Calculated properties

Mo(100) at zero adsorbate coverage (periodic surface cell, 0.79 nm² in area) was studied in RPBE//r2SCAN+rVV10 (remark: r2SCAN+rVV10's magnetism here may be an artefact), where its surface work function equals 3.91 eV.